Substitutional selenium on the arsenic site in orthorhombic GaInPAs (P2221, orthorhombic) (1 in 8) was studied in vdW-DF2, where its substitution energy E_sub equals -0.17 eV.

Substitutional calcium on the iron site in tetragonal FeSi2 (1 in 8) was studied in DFT-r2SCAN (remark: doubtful), where its substitution energy E_sub equals 5.10 eV.

Substitutional carbon on the nitrogen site (site 3 of 3) in hexagonal Mo4WN5 (P-6m2, hexagonal) (1 in 20) was studied in DFT-PBEsol, where its substitution energy E_sub equals -0.04 eV.

Within DFT-PBEsol, substitutional strontium on the lanthanum site in cubic Bi4La3Ca (Pm-3m, cubic) (1 in 12) is found to have a substitution energy E_sub of 1.00 eV.

P substituting for N (3-fold site) in Hf3N2O3 (Cmc21) (1 in 8) was studied in MS1 (remark: doubtful: it includes the strain energy of another functional's geometry), where its substitution energy E_sub equals 2.85 eV.

Within SevenNet-l3i5 (machine-learned potential), N substituting for O (site 1 of 4) in CuZnP2O7 (C2) (1 in 28) is found to have a substitution energy E_sub of 3.83 eV.

Within DFT-HSE06, substitutional cobalt on the nickel site in triclinic Ni4Nb5P4 (P-1, triclinic) (1 in 8) is found to have a substitution energy E_sub of 0.93 eV.

Substitutional lithium on the palladium site in tetragonal AgPd2Mg (P4/mmm, tetragonal) (1 in 16) was studied in BEEF-vdW, where its substitution energy E_sub equals 0.00 eV.

Within DFT-HSE06, substitutional gallium on the mercury site (5-fold site) in triclinic HgTeO3 (P-1, triclinic) (1 in 8) (remark: doubtful: two programs disagree under PBEsol) is found to have a substitution energy E_sub of -2.01 eV.

Within DFT-r2SCAN, substitutional tantalum on the zirconium site (8-fold site) in tetragonal Rh3MnZr4 (P4/mmm, tetragonal) (1 in 16) is found to have a substitution energy E_sub of 1.17 eV.

Substitutional gallium on the boron site in hexagonal Nb5BSi3 (P63/mcm, hexagonal) (1 in 4) was studied in PET-MAD-S 1.6 (machine-learned potential), where its substitution energy E_sub equals 1.80 eV.

Within DFT-HSE06, substitutional aluminum on the magnesium site (13-fold site) in hexagonal Sn2CoMg6 (P-62m, hexagonal) (1 in 18) (remark: doubtful: it includes the strain energy of another functional's geometry) is found to have a substitution energy E_sub of 0.24 eV.